Calculated properties

P on In's site near the interface of Al2O3 on In-terminated InP(001), 8.6 Å into the InP from interface 2, the lower cation-terminated (001) face of InP against Al2O3, at a site bonded to 4 P; r2SCAN (remark: one site in one model; shallow levels aren't counted; a stable charge may be missing); stable charge state q at EF = EV (InP): 2 e; favored charge state under n-type-limit conditions, EF = EC of InP: 0.00 e